At the DFT (PBEsol) level, CGa₂V₆(101) surface (I4/mmm) (13.2 Å slab) shows a vacuum work function of 4.4 eV. At the SOGGA level, AsGa₆P₅(101̄0) surface (P31m) (17.4 Å slab) (remark: doubtful: it includes the strain energy of another functional's geometry) shows a surface energy per unit area of 0.8 J/m^2.